Calculations on a surface Zr atom (bonded to 6 O, and to O of the adsorbate; 1.0 Å below the adsorbate-free surface's top heavy atom) beside the adsorbed product of the step O-H* + AlMe2(OiPr) → O-AlMe(OiPr)* + CH4 on hydroxylated monoclinic ZrO2(001), with 7.5 bridging OH per nm² (coverage 0.93 per nm²) with PBEsol ΔSCF on r2SCAN+rVV10 geometries (remark: its lab check passed, but had no case like this; the product may have lower forms; less sure for a transition metal in a compound) yield a Zr 3d5/2 binding energy shift relative to the substrate peak of -0.08 eV.